First-principles data

| formula | case | method | mean bond length from Y to the ligand's O on N [Å] | mean bond length from Y to the ligand's amine N [Å] | mean bond length from Y to water [Å] | number of hydrogen bonds donated to the outer waters | number of hydrogen bonds accepted from the outer waters |
|---|---|---|---|---|---|---|---|
| aqueous [Y(NH2O)(H2O)6]²⁺ | dodecahedral, singlet, ligand bound by 1 O on N and 1 amine N; ligand, in any protonation state: hydroxylamine | B3LYP-D4/C-PCM with 12 explicit outer waters | 2.247 | 2.412 | 2.422 | 11 | 6 |